Simulation summary

orthorhombic Cd2SnO4, [001] axis strained by +2.25%, remaining dimensions unchanged; HSE06 hybrid DFT; calculated bandgap: 1.96 eV
Ca3La2 intermetallic [R-3m]; r2SCAN+SOC; atomic volume: 40.9 Å³/atom
rubidium lanthanum sulfide RbLaS2 [P-3m1]; r2SCAN meta-GGA; calculated lowest direct bandgap: 3.329 eV
zirconium gold germanide ZrAuGe [P-6m2]; rev-vdW-DF2; calculated bandgap: 0.00 eV
Sc2HfCo3 [P4/mmm]; DFT (PBEsol); density of states within about 0.4 eV of the Fermi energy: 0.600 states/eV per atom; spin polarization near the Fermi level: 15.38 %; largest normal-mode wavenumber at the simulation cell's Brillouin-zone center: 299.6 cm-1; largest local spin magnetic moment μ_spin: 0.581 μ_B
Ga2SeI4 [I4/mmm]; DFT (PBEsol); electron effective mass m*: 0.32 m0
sodium indium hydride NaInH4 [Cmcm]; r2SCAN+D3(BJ) (remark: without LO-TO splitting); ω_max(Γ): 1748 cm-1
ZnMg4Se2Te3 [I-4m2]; MACE-MPA-0 (machine-learned potential); wavenumber of the lowest-lying optical phonon at the Brillouin zone centre (negative if imaginary): 39.01 cm-1